Calculated properties

Calculations on an O atom (bonded to 1 In and 2 Ga at 1.81 to 2.08 Å) in amorphous In-Ga-Zn oxide (In:Ga:Zn = 3:2:1) (defect-free, quenched sample 5) with HSE06 on r2SCAN geometries (remark: such values missed their lab check; a learned potential made the glass) yield a NQCC C_Q for ¹⁷O of 5.77 MHz.
Calculations on an O atom (bonded to 2 In and 1 Ga; 2.33 Å from the defect) at interstitial H (charge +1; as a hydroxyl; nearest metals Zn at 2.6 Å, Ga at 2.8 Å, In at 2.8 Å, In at 2.8 Å and Ga at 2.9 Å) in amorphous 2:1:3 indium-gallium-zinc oxide with LAK on r2SCAN geometries (remark: such values missed their lab check; a learned potential made the glass; includes a lasting rearrangement of the glass) yield a NQCC C_Q for ¹⁷O of 4.24 MHz.
With HSE06 on r2SCAN geometries, we obtain for an O atom (bonded to 3 Ga; 2.43 Å from the defect) at interstitial H (charge -1; as H on metal; nearest metals Ga at 1.6 Å, Ga at 2.3 Å, Ga at 2.8 Å, Ga at 2.9 Å and Zn at 3.0 Å) in amorphous GaZnO_x (Ga/Zn = 5/1) (remark: such values missed their lab check; a learned potential made the glass; usually not the lowest form at this charge) a NQCC C_Q for ¹⁷O of 5.73 MHz.
With LAK on r2SCAN geometries, we obtain for an O atom (bonded to 2 Ga; 2.83 Å from the defect) at an O vacancy holding one H (charge +1; as H on metal; the missing O was bonded to 1 In and 2 Ga; nearest metals Ga at 1.6 Å, Ga at 2.0 Å, In at 2.5 Å, Ga at 3.3 Å and Ga at 3.6 Å) in amorphous InGaO_x (In/Ga = 1/5) (remark: such values missed their lab check; a learned potential made the glass) a NQCC C_Q for ¹⁷O of -5.00 MHz.
Calculations on an O atom (bonded to 2 In and 2 Zn; 3.54 Å from the defect) at an O vacancy (charge 0; the missing O was bonded to 3 In; nearest metals In at 1.9 Å, In at 1.9 Å, In at 2.3 Å, Zn at 3.5 Å and Zn at 3.5 Å) in amorphous In-Ga-Zn oxide (In:Ga:Zn = 3:1:2) with HSE06 on r2SCAN geometries (remark: such values missed their lab check; a learned potential made the glass) yield a NQCC C_Q for ¹⁷O of 4.02 MHz.
Calculations on an O atom (bonded to 3 Ga at 1.84 to 1.91 Å) in amorphous In-Ga oxide (In:Ga = 1:2) (defect-free, quenched sample 5) with HSE06 on r2SCAN geometries (remark: such values missed their lab check; a learned potential made the glass) yield a NQCC C_Q for ¹⁷O of 6.40 MHz.
With LAK on r2SCAN geometries, we obtain for an O atom (bonded to 3 In and 1 Ga; to 2 In and 1 Ga without the defect; 2.53 Å from the defect) at interstitial H (charge -1; as H on metal; nearest metals Ga at 1.7 Å, In at 1.9 Å, In at 2.9 Å, In at 3.2 Å and Ga at 3.6 Å) in amorphous In-Ga oxide (In:Ga = 2:1) (remark: such values missed their lab check; a learned potential made the glass; usually not the lowest form at this charge) a NQCC C_Q for ¹⁷O of 3.16 MHz.
Calculations on an O atom (bonded to 3 In; to 4 In without the defect; 2.84 Å from the defect) at an O vacancy with one H 3.9 Å away (charge +1; as H on metal; the missing O was bonded to 1 In and 3 Zn; the metals nearest to the vacant site are Zn at 2.0 Å, Zn at 2.1 Å, Zn at 2.4 Å, In at 2.5 Å and In at 3.0 Å) in amorphous 3:1:1 indium-gallium-zinc oxide with DFT-r2SCAN (remark: such values missed their lab check; a learned potential made the glass) yield a NQCC C_Q for ¹⁷O of 4.56 MHz and a η_Q of 0.23.